## GeN$_{8}$Si$_{5}$ (space group I$\bar{4}$), neutral Ge-on-Si antisite (site 2 of 2), cell size N$_{atoms}$ = 28
GGA-PBE results
average displacement of first-nearest-neighbor atoms away from the defect site: 0.092 Å
maximum displacement of a host atom from its unrelaxed position: 0.097 Å

## Ag2AlGaTe4 (space group I-4), neutral Al vacancy, 32-atom cell
GGA-PBE results
average displacement of first-nearest-neighbor atoms away from the defect site: -0.160 Å
maximum displacement of a host atom from its unrelaxed position: 0.168 Å

## GeSi2N4 (space group Pm), neutral N vacancy (site 2 of 8), 28-atom cell
GGA-PBEsol results
average displacement of first-nearest-neighbor atoms away from the defect site: -0.113 Å
maximum displacement of a host atom from its unrelaxed position: 0.318 Å

## C$_{2}$SiTi (space group P1), neutral Si monovacancy (site 2 of 4), cell size N$_{atoms}$ = 48
r²SCAN results
average displacement of first-nearest-neighbor atoms away from the defect site: 1.280 Å
maximum displacement of a host atom from its unrelaxed position: 1.696 Å

## AlInN$_{6}$Sc$_{4}$ (space group C2/m), neutral In-on-Sc antisite (site 1 of 2), cell size N$_{atoms}$ = 24
GGA-PBE results
average displacement of first-nearest-neighbor atoms away from the defect site: 0.051 Å
maximum displacement of a host atom from its unrelaxed position: 0.065 Å

## AlGaN$_{2}$ (space group P3m1), neutral Al-on-Ga antisite (site 2 of 2), cell size N$_{atoms}$ = 32
GGA-PBE results
average displacement of first-nearest-neighbor atoms away from the defect site: -0.049 Å
maximum displacement of a host atom from its unrelaxed position: 0.062 Å

## TaRe (space group Cmmm), neutral Re-on-Ta antisite, 32-atom cell
LDA results
average displacement of first-nearest-neighbor atoms away from the defect site: -0.021 Å
maximum displacement of a host atom from its unrelaxed position: 0.035 Å

## GeSi$_{9}$ (space group R3m), neutral Ge-on-Si antisite (site 7 of 9), cell size N$_{atoms}$ = 40
GGA-PBEsol results
average displacement of first-nearest-neighbor atoms away from the defect site: 0.031 Å
maximum displacement of a host atom from its unrelaxed position: 0.038 Å

## GaInN$_{2}$ (space group P3m1), neutral Ga monovacancy (site 1 of 2), biaxially strained by +1.5% in the (0001) plane (ordered-cell indices), supercell of 32 atoms
GGA-PBEsol results
average displacement of first-nearest-neighbor atoms away from the defect site: 0.269 Å
maximum displacement of a host atom from its unrelaxed position: 0.287 Å

## CdCsSe$_{3}$Y (space group Cmcm), neutral Se monovacancy (4-fold site), cell size N$_{atoms}$ = 36
GGA-PBEsol results
average displacement of first-nearest-neighbor atoms away from the defect site: -0.228 Å
maximum displacement of a host atom from its unrelaxed position: 0.657 Å

## Ga4Te2SeS (space group P3m1), neutral S-on-Se antisite, 32-atom cell
PBE+D3(BJ) results
average displacement of first-nearest-neighbor atoms away from the defect site: -0.043 Å
maximum displacement of a host atom from its unrelaxed position: 0.043 Å

## BrCl$_{3}$Li$_{4}$ (space group R$\bar{3}$m), neutral Cl-on-Br antisite, cell size N$_{atoms}$ = 32
GGA-PBE results
average displacement of first-nearest-neighbor atoms away from the defect site: -0.074 Å
maximum displacement of a host atom from its unrelaxed position: 0.074 Å

## C$_{5}$Si$_{4}$Sn (space group Cm), neutral Si monovacancy (site 1 of 4), cell size N$_{atoms}$ = 30
GGA-PBEsol results
average displacement of first-nearest-neighbor atoms away from the defect site: 0.185 Å
maximum displacement of a host atom from its unrelaxed position: 0.245 Å

## SSe$_{3}$W$_{2}$ (space group P3m1), neutral S-on-Se antisite (site 2 of 3), cell size N$_{atoms}$ = 24
rev-vdW-DF2 results
average displacement of first-nearest-neighbor atoms away from the defect site: -0.023 Å
maximum displacement of a host atom from its unrelaxed position: 0.023 Å

## SSe$_{7}$W$_{4}$ (space group P3m1), neutral S-on-Se antisite (site 6 of 7), cell size N$_{atoms}$ = 36
PBE+D3(BJ) results
average displacement of first-nearest-neighbor atoms away from the defect site: -0.035 Å
maximum displacement of a host atom from its unrelaxed position: 0.035 Å

## LiPSe$_{2}$ (space group Cc), neutral P monovacancy, biaxially strained by +2.4% in the (100) plane (ordered-cell indices), supercell of 32 atoms
GGA-PBE results
average displacement of first-nearest-neighbor atoms away from the defect site: -0.421 Å
maximum displacement of a host atom from its unrelaxed position: 1.765 Å

## NbS$_{8}$W$_{3}$ (space group Pmm2), neutral W monovacancy (site 3 of 3), cell size N$_{atoms}$ = 24
PBE+D3(BJ) results
average displacement of first-nearest-neighbor atoms away from the defect site: 0.022 Å
maximum displacement of a host atom from its unrelaxed position: 0.089 Å

## MnPtSb (space group F$\bar{4}$3m), neutral Pt-on-Sb antisite, cell size N$_{atoms}$ = 24
r²SCAN results
average displacement of first-nearest-neighbor atoms away from the defect site: 0.047 Å
maximum displacement of a host atom from its unrelaxed position: 0.090 Å

## Al$_{3}$Cu$_{2}$In (space group Fmm2), neutral Cu-on-Al antisite (15-fold site), cell size N$_{atoms}$ = 36
GGA-PBE results
average displacement of first-nearest-neighbor atoms away from the defect site: -0.017 Å
maximum displacement of a host atom from its unrelaxed position: 0.316 Å

## HfO$_{8}$Si$_{2}$Zr (space group I$\bar{4}$m2), neutral Si monovacancy (site 2 of 2), cell size N$_{atoms}$ = 36
GGA-PBEsol results
average displacement of first-nearest-neighbor atoms away from the defect site: 0.042 Å
maximum displacement of a host atom from its unrelaxed position: 0.082 Å

## Al$_{3}$Ga$_{3}$PSb$_{5}$ (space group P3m1), neutral Ga monovacancy (site 2 of 3), cell size N$_{atoms}$ = 36
LDA results
average displacement of first-nearest-neighbor atoms away from the defect site: -0.391 Å
maximum displacement of a host atom from its unrelaxed position: 0.412 Å

## O$_{3}$SiZn (space group R32), neutral Zn monovacancy, cell size N$_{atoms}$ = 40
GGA-PBE results
average displacement of first-nearest-neighbor atoms away from the defect site: 0.061 Å
maximum displacement of a host atom from its unrelaxed position: 0.375 Å

## C$_{3}$Ta$_{2}$Zr (space group P2/m), neutral Ta monovacancy (site 1 of 3), cell size N$_{atoms}$ = 24
r²SCAN results
average displacement of first-nearest-neighbor atoms away from the defect site: 0.108 Å
maximum displacement of a host atom from its unrelaxed position: 0.159 Å

## Ag$_{6}$InZn (space group P4/mmm), neutral Zn monovacancy, cell size N$_{atoms}$ = 32
GGA-PBE results
average displacement of first-nearest-neighbor atoms away from the defect site: -0.013 Å
maximum displacement of a host atom from its unrelaxed position: 0.048 Å

## Pb$_{4}$S$_{2}$SeTe (space group P2/m), neutral Te-on-S antisite (site 1 of 2), cell size N$_{atoms}$ = 32
GGA-PBE results
average displacement of first-nearest-neighbor atoms away from the defect site: 0.141 Å
maximum displacement of a host atom from its unrelaxed position: 0.157 Å

## NiAs-type PtSn (space group P6$_{3}$/mmc), neutral Sn monovacancy, cell size N$_{atoms}$ = 32
r²SCAN results
average displacement of first-nearest-neighbor atoms away from the defect site: 0.056 Å
maximum displacement of a host atom from its unrelaxed position: 0.077 Å

## Al$_{2}$AsGaP$_{2}$ (space group P3m1), neutral As-on-Ga antisite, cell size N$_{atoms}$ = 24
GGA-PBEsol results
average displacement of first-nearest-neighbor atoms away from the defect site: 0.117 Å
maximum displacement of a host atom from its unrelaxed position: 0.119 Å

## CuO (space group P4$_{2}$/mmc), neutral O monovacancy, cell size N$_{atoms}$ = 32
GGA-PBEsol results
average displacement of first-nearest-neighbor atoms away from the defect site: -0.149 Å
maximum displacement of a host atom from its unrelaxed position: 0.152 Å

## Al$_{6}$NbTi (space group C2/m), neutral Al monovacancy (next to 8 Al, 3 Nb and 1 Ti), cell size N$_{atoms}$ = 24
GGA-PBE results
average displacement of first-nearest-neighbor atoms away from the defect site: -0.045 Å
maximum displacement of a host atom from its unrelaxed position: 0.149 Å

## Ba$_{2}$CaO$_{6}$W (space group I4/m), neutral Ba-on-Ca antisite, cell size N$_{atoms}$ = 40
GGA-PBEsol results
average displacement of first-nearest-neighbor atoms away from the defect site: 0.142 Å
maximum displacement of a host atom from its unrelaxed position: 0.302 Å

## CoPdTe$_{4}$ (space group P2/m), neutral Pd monovacancy, cell size N$_{atoms}$ = 24
LDA results
average displacement of first-nearest-neighbor atoms away from the defect site: -0.022 Å
maximum displacement of a host atom from its unrelaxed position: 0.161 Å

## MgO$_{5}$Zn$_{4}$ (space group R3m), neutral O monovacancy (site 4 of 5), cell size N$_{atoms}$ = 30
GGA-PBEsol results
average displacement of first-nearest-neighbor atoms away from the defect site: -0.070 Å
maximum displacement of a host atom from its unrelaxed position: 0.275 Å